Simulation summary

We ran r2SCAN+rVV10 on a shorted ferroelectric capacitor whose IrO2(110) electrodes meet the P4mm PbTiO3(001) film with their O planes (11 cation planes thick, ending in TiO2, rutile IrO2 strained to fit the film, abrupt single-domain model, at the interface that the polarization points away from) (remark: not checked against measurements; an electrode reconstructed; the film reconstructed here) and found that its areal density of O-O bonds is 1.3 per nm², its shortest length of O-O bonds is 1.47 Å and its mean length of O-O bonds is 1.47 Å.